Simulation summary

| formula | space group | system | theory | remark | result |
|---|---|---|---|---|---|
| NbB$_{2}$ (niobium diboride) | #191 | hafnium diffusion via vacancies, on the Nb sublattice, in a pair with one Nb vacancy | PBEsol on r2SCAN geometries | not checked against measurements; activation energies built on it missed their lab check | activation energy for migration within the (001) plane 6.48 eV; E$_{m}$ (3D), upper bound 9.63 eV; energy of the highest solute–vacancy exchange transition state above the lowest-energy solute–vacancy pair 6.48 eV |
| corundum (alumina) | - | cobalt dopant on an aluminum site, charge -2, spin 1, about C3 symmetry, nucleus: Al with 6 O at 1.90 to 1.93 Å, 2.6 Å from the atom with the most spin | hybrid DFT (HSE06) | the isotropic part lacks core polarization | smallest-magnitude principal value of the ²⁷Al hyperfine tensor 0.76 MHz; aluminum-27 A-tensor principal value ranked second by magnitude -2.21 MHz; largest-magnitude principal component of A(²⁷Al) -2.21 MHz |
| the reaction H2* → 2 H* on Mo(321) precovered with 1.8 PhEt per nm² | - | 1.67 nm² cell, PhEt: ethylbenzene | optB88-vdW//rev-vdW-DF2 | not checked against measurements; it may split as it lands | reaction energy relative to isolated adsorbed species, without coadsorbate interactions -1.21 eV |
| reaction AlH(CH3)2* → Al(CH3)2* + H* on Al-terminated γ-TiAl(110) precovered with 17.5 Al per nm² | - | supercell area of 1.37 nm² | RPBE//rev-vdW-DF2 | - | E$_{TS}$ relative to the gas-phase reactant -0.31 eV; change in transition-state energy from the clean surface, with both energies relative to the gas 0.50 eV |
| (0001) surface of β-Si$_{3}$N$_{4}$ with NH$_{2}$ and NH coverages of 6.0 and 6.0 nm⁻² | - | C atom (in a molecule with no bond to the surface; bonded to 2 C and Si) of intact adsorbed SiPh(OMe)3, areal coverage of 0.67 per square nanometer | r2SCAN on r2SCAN+rVV10 geometries | - | atoms-in-molecules (AIM) charge on C in the ground state -0.75 e |
| the reaction cyclo[C(CH3)(NCH3)N(CH3)SiH]* → SiHC(CH3)(NCH3)2* on Ni(111) | - | - | harmonic transition-state theory on rev-vdW-DF2 | this method missed its lab check on barriers; only an estimate, as no saddle converged; further bonds break past the saddle | log10 of the forward rate constant in s⁻¹ at 200 °C -5.3; log10 of the forward rate constant in s⁻¹ at 300 °C -2.2; log10 of the forward rate constant in s⁻¹ at 400 °C 0.1; log10(k_−1/s⁻¹), reverse step, T = 300 °C 4.7 |
| near-interface V_As plus O for Al$_{2}$O$_{3}$ on As-terminated In$_{0.5}$Ga$_{0.5}$As(001) | - | 1.1 Å below the upper Al$_{2}$O$_{3}$/As-terminated In$_{0.5}$Ga$_{0.5}$As(001) interface (interface 1), in the In$_{0.5}$Ga$_{0.5}$As | hybrid DFT (HSE06) | one site in one model; not checked against measurements | oxygen binding energy (positive when bound, relative to the free atom) for a charge-conserving reaction at q = +1 6.06 eV; oxygen binding energy (positive when bound, relative to the free atom) for a charge-conserving reaction at q = 0 5.97 eV; binding energy (BE) relative to gas-phase atomic O (E$_{F}$ − E$_{VBM}$ = 0 in In$_{0.5}$Ga$_{0.5}$As, positive means bound) 5.72 eV; E$_{b}$ vs. free O atom (E$_{F}$ = E$_{v}$ + E$_{g}$/2 in In$_{0.5}$Ga$_{0.5}$As, > 0 if bound) 6.06 eV |
| rearranged form of bare monoclinic HfO2(001), then modified (added HCl: 0.9 per nm²) | - | recoil ejection of Hf from the surface, Hf kicked along the outward surface normal, bonded by 5 Hf-O and 1 Hf-Cl bonds, 1.97 Å beneath the topmost atom, 1.06 nm² supercell, T = 0 K | HSE06 on r2SCAN geometries | not checked against measurements | ΔE for removal of neutral Hf to infinity (all atoms frozen) 24.31 eV |
| hydroxylated monoclinic ZrO$_{2}$($\bar{1}$11) surface (4.5 bridging OH/nm²) | - | B atom (bonded to 3 Cl, and to O of the surface) of intact adsorbed BCl3, areal coverage of 0.75 per square nanometer | PBEsol ΔSCF on r2SCAN+rVV10 geometries | its lab check passed, but had no case like this; a bond of the surface opens | E$_{B}$(B 1s) (adsorbate-free surface E$_{vac}$ = 0, calibrated to one experimental line) 197.98 eV |
| non-polar orthorhombic (Pbcn) HfO2 with Se on 3.12% of the anion sites | - | no external stress, supercell composition Hf$_{32}$O$_{62}$Se$_{2}$ | r2SCAN+rVV10 | - | ECN of Hf 5.6; mean Hf bond length 2.086 Å; ECN of O 2.9; mean O bond length 2.086 Å; ECN of Se 3.8; mean Se bond length 2.600 Å |
| SiC (silicon carbide) | #186 | Cu on Si's site at the threading edge (a-type) dislocation, 4H, Burgers vector b = 1/3⟨11-20⟩, dislocation line ∥ [0001], (1$\bar{1}$00) glide plane, most stable core found, one defect every 10.1 Å along the dislocation | DFT (r2SCAN) | this method missed its lab check in Si; may not be converged with the cell's size; a better reconstructed core would probably bind less | defect–dislocation interaction energy at defect charge q = -1, with attraction counted as positive 2.93 eV; defect–dislocation interaction energy at defect charge q = 0, with attraction counted as positive 2.82 eV |
| amorphous In-Ga-Zn oxide (In:Ga:Zn = 1:1:2) | - | Zn atom (neighbours O at 1.94, 1.96 and 1.98 Å; nearest metal Zn at 2.64 Å; 1.86 Å from the defect) with the most spin in its sphere at an O vacancy with one H 2.1 Å away (charge 0; as H on metal; the missing O was bonded to 1 In, 1 Ga and 2 Zn; the metals nearest to the vacant site are Zn at 1.6 Å, Zn at 1.9 Å, In at 2.2 Å, Ga at 3.0 Å and Ga at 3.5 Å) | HSE06 on r2SCAN geometries | a learned potential made the glass; it may ionize in a larger cell; this form is never the stable one in HSE06 | atomic s spin population ρ$_{s}$ in the PAW sphere 0.060 electrons; p-electron spin moment of the atom within its PAW sphere 0.056 electrons; spin-up minus spin-down d occupation in the atom's PAW sphere 0.007 electrons |
| free sheet of graphene | - | one impact of a neutral 15 eV Ar atom, incident along the normal, aimed at a point 0.1 Å from the highest C atom, on a line that passes 0.10 Å from C at the top and 1.36 Å from C at the top, slab at 0 K | r2SCAN molecular dynamics | not checked against measurements; one trajectory, not a mean | final count N$_{broken}$ of broken slab bonds 0.00 |
| Al$_{0.25}$Ga$_{0.75}$N with Si$_{3}$N$_{4}$ films on its polar faces | - | N atom (bonded to 1 H at 1.03 Å and 2 Si at 1.72 to 1.75 Å; 2.5 Å from the defect's centre; 2.6 Å into the amorphous Si3N4 from the interface at the metal face (0001) of Al0.25Ga0.75N) at an N dangling bond (backed by two Si and one Ga) (charge 0; spin moment 1 μB; 1.1 Å into the amorphous Si3N4 from the interface at the metal face (0001) of Al0.25Ga0.75N) in a stack | hybrid DFT (HSE06) | one small model of the interface | ground-state intrinsic atomic orbital charge q$_{IAO}$ of N -0.94 e |
| the product complex of the gas-phase ligand exchange Sn(N(CH3)2)4 + Zn(C2H5)2 → Sn(N(CH3)2)3(C2H5) + Zn(N(CH3)2)(C2H5) | - | singlet | ωB97X-D3(BJ) | - | Sn–N distance (bond broken in the reaction) 2.38 Å; MBO(Sn–N) for the bond broken during the reaction 0.39; Zn–C distance (bond broken in the reaction) 4.64 Å; MBO(Zn–C) for the bond broken during the reaction 0.00; d(Sn–C) for the bond formed by the reaction 2.15 Å; Mayer bond order of the Sn–C bond formed in the reaction 1.03 |
| Ru (ruthenium) | #194 | Mn-O pair (Mn on Ru's site and interstitial O), 96-site supercell, pair distance 1.77 Å, no shared host neighbors, O coordinated to 3 Ru | RPBE on rescaled r2SCAN geometries | not checked against measurements; the functionals find different magnetic states | binding energy E$_{b}$ (positive values indicate an attractive interaction) 0.934 eV |